Simulation summary

Task: estimate the HSE result for RbNaPb2Sb2 (space group Cm, monoclinic).
Answer: theoretical band gap 0.4 eV

Q: What does HSE give for a (110)-oriented Ti2Rh surface (space group I4/mmm, tetragonal) (t_film = 6.4 Å)?
A: The theoretical band gap is 0.0 eV.
In experiments on bulk Ti2Rh (phase not stated), the band gap is 0 eV (a metal, no gap).

Q: What does HISS+SOC give for CsOsNO3 (space group Pnma, orthorhombic)?
A: The theoretical band gap is 5.0 eV.

Task: estimate the BEEF-vdW result for a (11-20)-oriented Ba5Sr2Au2 surface (space group P-3m1, trigonal) (t_film = 6.7 Å).
Answer: theoretical band gap 0.0 eV